{"formula": "CaBaTi2O6", "sg": "P4mm, No. 99", "xc": "r2SCAN", "energy of formation [eV/atom]": -3.40}
{"formula": "HfZrNbSb", "sg": "I4/mmm, No. 139", "xc": "SOGGA", "volume [Å³/atom]": 20.1}
{"formula": "AgAu7CuSn2", "sg": "Cm", "case": "-1.5% uniaxial strain along [100]", "xc": "r2SCAN", "volume [Å³/atom]": 18.7}
{"formula": "TaV3Ni4", "sg": "Pmm2", "xc": "r2SCAN", "volume [Å³/atom]": 12.5}
{"formula": "AlAu3O6", "sg": "C2/m", "xc": "HSE06", "volume [Å³/atom]": 12.2}
{"formula": "HfPdAu6", "sg": "C2, No. 5", "xc": "HSE06", "remark": "doubtful: it includes the strain energy of another functional's geometry", "energy relative to the C2/m order with 50% unlike pairs [meV/atom]": 8.053}
{"formula": "A15 niobium", "xc": "MACE-MPA-0 (machine-learned potential)", "shear modulus (Hill average) [GPa]": 24.75, "Young's modulus (Hill average) [GPa]": 70.68, "elastic constant C11 [GPa]": 213.2, "elastic constant C12 [GPa]": 138.3, "elastic constant C44 [GPa]": 18.65, "Poisson's ratio (Hill average)": 0.428, "experiment": "Nb (Im-3m): Young's modulus 105 GPa (293 K, isotropic aggregate), Poisson's ratio 0.38 (annealed); Nb (bcc, Im-3m): shear modulus 38 GPa"}
{"formula": "Co2WSi3", "sg": "P-4m2, No. 115", "case": "(001)-plane biaxial strain: +0.8%", "xc": "PBEsol", "energy relative to the unstrained cell [meV/atom]": 1.953, "mean in-plane stress, positive in tension [GPa]": 2.985}
{"formula": "C14F8S2", "sg": "P21/c, No. 14", "xc": "HSE06+D3", "calculated band gap [eV]": 3.67}
{"formula": "gallium antimonate (GaSbO4)", "sg": "C2/m, No. 12", "case": "shear strain of +1.5% between the [010] and [001] directions", "xc": "PET-OMat-S (machine-learned potential)", "energy relative to the unstrained cell [meV/atom]": 0.408, "shear stress [GPa]": 0.664}
{"formula": "Cs2InF5", "sg": "P4/mmm", "case": "+1.5% biaxial strain in the (001) plane, other dimensions held", "xc": "HSE06", "calculated smallest direct gap [eV]": 7.001}
{"formula": "Li2GeSe3", "sg": "Cm", "xc": "vdW-DF3-opt2", "volume [Å³/atom]": 23.6}
{"formula": "La3Cu4Sn4", "sg": "I-43m, No. 217", "xc": "PET-OMat-S (machine-learned potential)", "shear modulus (Hill average) [GPa]": 16.28, "Young's modulus (Hill average) [GPa]": 45.26, "elastic constant C11 [GPa]": 95.59, "elastic constant C12 [GPa]": 55.29, "elastic constant C44 [GPa]": 14.11, "Poisson's ratio (Hill average)": 0.390}
{"formula": "Sc3Fe2Co6Ni", "sg": "R-3m, No. 166", "xc": "PBEsol+SOC", "density of states within about 0.4 eV of the Fermi level [states/eV per atom]": 1.226, "largest spin moment on one atom [μB]": 2.332, "largest orbital moment on one atom, in size [μB]": 0.082}
{"formula": "zinc metastannate (ZnSnO3)", "sg": "P4/mbm, No. 127", "xc": "PBEsol", "extinction coefficient at 193 nm": 1.153}
{"formula": "InGa5P2Sb4", "sg": "P3m1", "xc": "PBEsol", "volume [Å³/atom]": 26.5}
{"formula": "CaMgPd2Si2", "sg": "P-3m1, No. 164", "case": "uniaxial [11-20] strain of +0.5%", "xc": "r2SCAN", "density of states within about 0.2 eV of the Fermi level [states/eV per atom]": 0.391, "energy relative to the unstrained cell [meV/atom]": 0.237, "uniaxial stress, positive in tension [GPa]": 0.730}
{"formula": "Nb9AsO25", "sg": "P4/n, No. 85", "case": "uniaxial [110] strain of +1.5%", "xc": "HSE06", "calculated band gap [eV]": 3.75}
{"formula": "RhCo3Ni", "sg": "Imm2, No. 44", "xc": "HLE17", "density of states within about 0.4 eV of the Fermi level [states/eV per atom]": 1.105, "largest spin moment on one atom [μB]": 1.843}
{"formula": "Pb2NbTaO6", "sg": "P4/mmm", "xc": "rVV10", "density of states within about 0.2 eV of the Fermi level [states/eV per atom]": 0.435}
{"formula": "CuMn2NbO6", "sg": "R3, No. 146", "xc": "optPBE-vdW", "energy of formation [eV/atom]": -1.98}
{"formula": "Ni3C", "sg": "P6322", "case": "+0.75% biaxial strain in the (10-10) plane", "xc": "HSE06", "density of states within about 0.2 eV of the Fermi level [states/eV per atom]": 0.383, "energy relative to the unstrained cell [meV/atom]": 0.938, "mean in-plane stress, positive in tension [GPa]": 2.205}
{"formula": "R-phase bismuth ferrite", "case": "shear strain of +1.8% between the [1-100] and [11-20] directions", "xc": "r²SCAN+rVV10", "mean electron mass [m_e]": 4.08}
{"formula": "BClBrI", "sg": "P21/m, No. 11", "case": "(010)-plane biaxial strain: -1%", "xc": "r2SCAN", "calculated smallest direct gap [eV]": 3.961}
{"formula": "SnTe2", "sg": "P63mc", "xc": "MS-B86bl", "density of states within about 0.2 eV of the Fermi level [states/eV per atom]": 0.431}
{"formula": "Cu3Ag2Sn", "sg": "Amm2, No. 38", "xc": "WC", "calculated band gap [eV]": 0.00}
{"formula": "LiRuO3", "sg": "R-3, No. 148", "xc": "r2SCAN", "remark": "doubtful: the gap is so narrow that the bands may be crossed or inverted", "calculated smallest direct gap [eV]": 0.071}
{"formula": "Zn7S3Te4", "sg": "R3m", "xc": "SevenNet-0 (machine-learned potential)", "bulk modulus [GPa]": 50}
{"formula": "BAl3AsSb3", "sg": "P3m1, No. 156", "xc": "SCAN+rVV10", "volume [Å³/atom]": 25.4}
{"formula": "CaLaPd2Pb2", "sg": "P-3m1, No. 164", "xc": "PBEsol", "remark": "without LO-TO splitting", "top optical phonon [cm-1]": 194}
{"formula": "LiGeBiSe3", "sg": "P3m1", "case": "P3m1 order with 33% unlike pairs", "xc": "PBEsol", "volume [Å³/atom]": 23.0}
{"formula": "PbSrSbBr", "sg": "R3m, No. 160", "xc": "SCAN", "calculated smallest direct gap [eV]": 1.270}